First-principles data

Li substituting for Zn in TiZnIn2 (space group P4/mmm) (1 in 8) was studied in r2SCAN+SOC, where its density of states within about 0.4 eV of the Fermi level equals 0.357 states/eV per atom.